We ran r²SCAN for the defects, against the other code's G0W0 band edges on 3R-silver gallium oxide and found that its p-type limit of E$_{F}$ − E$_{V}$(G0W0) is -0.39 eV and its n-type Fermi-level limit below the G₀W₀ conduction band edge is -0.18 eV.